initially clean amorphous Al₂O₃ after adsorption of 0.9 HBr/nm², 1.11 nm² slab cell by r2SCAN+rVV10 (remark: a rebuilt layer, which a real surface needn't reach; one patch of a glass that a learned potential made) -> avg. Bader partial charge, added H on 1 O 0.62 e, average H–O bond length of added H bonded to 1 O 0.959 Å
zinc-blende Si₀.₅Ge₀.₅ (F4̄3m), Au atom occupying a Si lattice site, atomically ordered alloy, net magnetization 1 μB/cell (q = 0), 0 μB/cell (q = -1) by DFT (r2SCAN) (remark: the spin is unsure; from an extrapolated curve; such barriers missed their lab check, and real ones can be far lower) -> classical electron trapping barrier from configuration-coordinate potential energy curves, defect charge 0 before capture 0.21 eV